Calculated properties

Within r2SCAN with spin-orbit coupling, Ca6Sn2NH (space group Fm-3m) (temperature: 600, doping: 19) is found to have a m*_cond (10¹⁹ electrons/cm³, 600 K) of 0.26 m_e, a (S²σ)_max for electron doping (CRTA, τ = 10 fs, T = 600 K) of 12.9 μW/(cm K²), a maximum n-type power factor along the best axis at 600 K (τ = 10 fs) of 12.9 μW/(cm K²), a conductivity mass of holes (p = 10¹⁹ cm⁻³, T = 600 K) of 0.48 m_e, a (S²σ)_max for hole doping (CRTA, τ = 10 fs, T = 600 K) of 39.9 μW/(cm K²) and a p-type PF_max (best axis, 600 K, τ = 10 fs) of 39.9 μW/(cm K²).